Simulation summary

Formula	Space group	Case	Method	Remark	Result
SiO2 on GaN(1-100)	-	Si atom (bonded to 3 O at 1.61 to 1.66 Å and 1 Ga at 2.52 Å; 2.1 Å from the defect's centre; 1.1 Å into the amorphous SiO2 from the interface) at an N vacancy (charge -1; 0.6 Å into the GaN from the interface) in a stack	PBEsol ΔSCF on HSE06 geometries	atoms' shifts narrowly missed their lab check; one small model of the interface; the frozen core made Si's shifts 12% too large in test molecules	EB − ⟨EB⟩ for Si 2p (average taken inside the amorphous SiO2 without the defect) -2.28 eV; Si 2p ΔBE (initial-state part, ref. mean BE inside a-SiO2 without the defect) -1.08 eV; screening contribution to the Si 2p binding-energy shift with respect to the average inside the a-SiO2 without the defect -1.20 eV
amorphous GeO2	-	reaction Ge-O + CH3OH → Ge-OCH3 + H-O of one molecule with one Ge-O bond, at one 1.74 Å bond picked as typical, with the attacked Ge bonded to 4 O, and the leaving O to 2 Ge at an angle of 126° to the bond	r2SCAN+rVV10	barely checked against measurements; a learned potential made the glass; other bonds change too; probably about 0.2 eV too low, to judge by coupled cluster on molecules; the highest of 2 saddles; includes the molecule's move from another atom, where it may react more easily	reaction barrier measured from the molecule's most stable state beside the bond 1.40 eV
hydroxylated α-Al2O3(0001) surface with 15.3 bridging OH groups per nm²	-	band of the O-H stretch of hydrogen-bonded OH bonded to two Al (the 2nd highest in wavenumber of 4 such; one mode per cell) at the reacting site after the step O-H* + (O)2HfCl2* → (O)3HfCl* + HCl (earlier: HfCl4 binds at O-H and loses Cl as HCl, then the grafted group loses Cl as HCl to another O-H), 1.4 nm² cell	rev-vdW-DF2	the product may have lower forms	average length of the bonds undergoing the stretching vibration 0.974 Å
MoOBr* → MoBr* + O* elementary reaction on Si-terminated Mo3Si ((110) facet) with an O precoverage of 8.9 per nm²	-	1.35 nm² cell	r2SCAN+rVV10//rev-vdW-DF2	the same calculation in rev-vdW-DF2 missed its lab check on clean surfaces' barriers; the surface itself rearranges; the layer has a lower arrangement that the search missed; the layer rearranges into a higher form than its reference, and a lower one may exist	barrier height from the adsorbed reactant to the transition state 0.70 eV
one additional S atom incorporated in an amorphous Ti37Al27C36 matrix	-	in one cell, at the most stable site, with nearby atoms Ti 2.41, Ti 2.45, Ti 2.47, Ti 2.52, Ti 2.57, Ti 2.66, Al 2.69, Ti 2.86 Å away, without zero-point energy	RPBE on rescaled r2SCAN geometries	not checked against measurements; a most stable site has a host atom moved to another place, and a lower one may have been missed; a learned potential made the glass	energy change per atom on dissolving from triplet S2 gas into the most stable site -1.21 eV
β-gallia	C2/m	Be incorporated on the Ga sublattice next to Si incorporated on the Ga sublattice, charge +1, spin 1/2, on the Ga site with 4 O at a mean 1.84 Å and the Ga site with 4 O at a mean 1.84 Å, about Cs symmetry, nucleus: O with 1 Be at 1.60 Å and 2 Ga at 1.83 to 1.93 Å, 2.7 Å from the atom with the most spin, mean of 2 alike	r2SCAN on HSE06 geometries	-	eQV_zz/h at the ¹⁷O nucleus 5.06 MHz; Voronoi atomic spin population ρ 0.041 electrons
interstitial H near the interface of amorphous Al2O3 on ZnO(11-20)	-	5.5 Å into the ZnO from interface 1, bonded to 1 O at charge +1, bonded to 3 Zn at charge -1	r2SCAN	one site in one model; shallow levels aren't counted	defect charge q stable over the whole ZnO bandgap 1 e
the reaction IrCp(CO)2* → Ir(CO)2* + (Cp)* on Ir(111) precovered with 7.4 O per nm²	-	1.61 nm² cell	harmonic transition-state theory on r2SCAN+rVV10//rev-vdW-DF2	the same calculation in rev-vdW-DF2 missed its lab check on clean surfaces' barriers; the barrier may be far too high, as the path may not begin at the reactant's lowest pose; DFT didn't follow the whole path; may be too fast, as any rise to the separated fragments isn't counted	base-10 logarithm of the forward reaction rate constant in s⁻¹ at 200 °C 1.9; base-10 logarithm of the forward reaction rate constant in s⁻¹ at 300 °C 3.8; base-10 logarithm of the forward reaction rate constant in s⁻¹ at 400 °C 5.2; log10 γ (reaction probability per gas-phase collision with the surface, no blocking by the layer, 300 °C) 0.0